{"compound": "amorphous In-Ga-Zn oxide (In:Ga:Zn = 1:1:4)", "system": "O atom (bonded to 1 In and 3 Zn; 2.65 Å from the defect) at interstitial H (charge -1; as a hydroxyl; nearest metals Ga at 2.5 Å, Zn at 2.6 Å, Zn at 2.6 Å, In at 2.6 Å and Zn at 2.7 Å)", "method": "HSE06 on r2SCAN geometries", "remark": "such values missed their lab check; a learned potential made the glass; it may ionize in a larger cell; metals trap two of the electrons, and in HSE06 such forms are almost never as stable as charge +1", "oxygen-17 quadrupolar coupling C_Q [MHz]": 2.04}
{"compound": "a-InGaZnO4 (low density, 5.24 g/cc)", "system": "In atom (neighbours O at 2.11, 2.12, 2.12, 2.14 and 2.29 Å; nearest metal Zn at 2.93 Å), undefected host, quenched structure no. 1", "method": "r2SCAN ΔSCF", "remark": "not checked against measurements; a learned potential made the glass", "In 3d chemical shift in binding energy, referenced to the average of all In sites in the defect-free film [eV]": -0.03}
{"compound": "tetragonal LaIr2As2", "space_group": "P4/nmm, tetragonal", "method": "r2SCAN", "length of lattice vector a [Å]": 4.319, "lattice constant c [Å]": 10.016}
{"compound": "AbA CaC AcA-stacked MoS2/MoS2/WS2 heterotrilayer (bottom layer first)", "system": "stacking sequence read from the bottom up, capital letters denote anions, lattice-matched by strain", "method": "rev-vdW-DF2 with spin-orbit coupling", "remark": "not checked against measurements", "E_VBM(Γ) − E_vac (top side) [eV]": -5.522, "layer-projected weight of the valence band maximum (VBM) on layer 1 from the bottom [%]": 22, "layer-projected weight of the valence band maximum (VBM) on layer 2 from the bottom [%]": 54, "layer-projected weight of the valence band maximum (VBM) on layer 3 from the bottom [%]": 25, "conduction-band minimum (CBM) located 0.53 of the way from Γ to K, measured from the upper-surface vacuum level [eV]": -4.452, "wavefunction weight on layer 1 from the bottom at the conduction band edge Ec [%]": 27}
{"compound": "AlN(0001), with NH2 on three in four of the top Al atoms and NH3 on the rest", "system": "reaction N-H* + MoOF4 → N-MoOF3* + HF, 1.00 nm² cell, gas at 10 Pa", "method": "transition-state theory on ωB97M-V//r2SCAN+rVV10", "remark": "r2SCAN+rVV10 missed its lab check on sticking probabilities; an unconfirmed saddle; includes a surface proton's move; other bonds change too; the polar slab has an unscreened field; the saddle may be that of another motion; with estimated vibrations", "Arrhenius activation energy Ea with the adsorbed state as initial state, T = 250 °C [eV]": 0.87, "log10(k/s⁻¹) from the adsorbed state at 250 °C": 6.2}
{"compound": "gas-phase dissociative electron attachment e⁻ + InMe(OH)2 → InMe(OH) + OH⁻", "method": "CCSD(T)//ωB97X-D3(BJ)", "remark": "not checked against measurements", "thermochemical threshold at 0 K [eV]": 2.03}
{"compound": "aqueous cleavage of the Si-O bond of Si(OH)2-O in the ring Si(OH)2O(Si(OH)2O)3 (a cluster model of SiO2) by HF", "system": "explicit solvation by 3 further H2O, 1 mol dm⁻³ etchant, by an associative mechanism", "method": "ωB97M-V/SMD//B3LYP-D4", "remark": "this method missed its lab check", "gas-phase ΔEel part of the activation Gibbs energy at 25 °C [kJ/mol]": -18.0, "contribution of implicit solvation to the free energy of activation at 25 °C [kJ/mol]": -0.6, "zero-point component ΔE_ZPE of the Gibbs activation energy at 25 °C [kJ/mol]": 14.3, "thermal enthalpy term in the activation free energy at 25 °C [kJ/mol]": -3.4, "entropic contribution (−TΔS‡) to the Gibbs free energy of activation at 25 °C [kJ/mol]": 60.8}
{"compound": "0.25 ML O(hcp)/Ru(0001)-(2×2)", "system": "surface O atom (bonded to 2 Ru, and to Hf of the adsorbate; 0.5 Å above the adsorbate-free surface's top heavy atom) beside intact adsorbed HfBr4, areal coverage of 0.99 per square nanometer", "method": "r2SCAN on r2SCAN+rVV10 geometries", "remark": "partly dissociated, with a bond stretched by over 18%; a bond of the surface opens", "initial-state Bader charge of O (no core hole) [e]": -1.05, "Q_Bader of O (final state, incl. core-hole charge) [e]": -0.72}
{"compound": "amorphous Al2O3 with 7.2 OH per nm²", "system": "Mo(CO)6 adsorbed on a full inhibitor layer of isopropanol (bound by iPrOH + OH* → C3H7O* + H2O; 3.6 per nm²), less one molecule per cell,, 1.11 nm² cell, gas at 10 Pa", "method": "transition-state theory on optB88-vdW//r2SCAN+rVV10", "remark": "not checked against measurements; one patch of a glass that a learned potential made; the slab has a lower form; with estimated vibrations", "log₁₀ of the equilibrium fractional surface coverage of the undissociated molecule at 250 °C, reactions excluded": -5.3}
{"compound": "polar orthorhombic (Pca21) ZrO2 with Ga on 6.25% of the cation sites and compensating vacancies on 1.56% of the O sites", "system": "(001) film at -2% biaxial strain, one quasi-random Zr30Ga2O63 cell, single domain, axis 1 the long one and 3 along the polarization as counted from fluorite", "method": "PBEsol", "remark": "not checked against measurements; functionals disagree widely", "effective thin-film piezoelectric coefficient d33,f (substrate-clamped, along the surface normal) [pm/V]": -0.90}
{"compound": "glassy Ga2O3", "system": "O atom (bonded to 3 Ga at 1.87 to 1.91 Å) (the higher in coupling of 2 such), undefected host, quenched structure no. 4", "method": "r2SCAN with semicore states", "remark": "such values missed their lab check; a learned potential made the glass", "oxygen-17 quadrupolar coupling C_Q [MHz]": 5.94}
{"compound": "CH2CCH(ads) → CHCCH(ads) + H(ads) on the Mo(321) surface", "method": "harmonic transition-state theory on rev-vdW-DF2", "remark": "this method missed its lab check on barriers", "log10 k_fwd (s⁻¹) at 200 °C": 8.3, "log10 k_fwd (s⁻¹) at 300 °C": 9.2, "log10 k_fwd (s⁻¹) at 400 °C": 9.8, "log10 of the backward rate constant in site⁻¹ s⁻¹ at 300 °C and unit coverages": 4.6}